Crystal  Case  Theory  Remark  Segregation energy from a substitutional site in bulk Al3Sc (negative if bound) (most stable site) [eV]
Sc-site Ru at the [001] symmetric tilt Σ5 (310) boundary in the L1₂ intermetallic Al3Sc  1 solute atom per 1.06 nm²  GGA-PBEsol  not checked against measurements; the solute relaxes over 1 Å off that site  -0.97